crystal & symmetry & case & method & remark & electron-capture cross section of the -2 charge state at room temperature, direct multiphonon process [cm²] \\
\hline
wurtzite GaN & P6$_3$mc & vacant Ga site (VGa), overall spin moment 1 μB when the defect charge is -2, 0 μB when it is -3 & r2SCAN + one-dimensional multiphonon theory with HSE06 coupling & such values missed their lab check badly, and real capture can be far faster & 4.3e-20 \\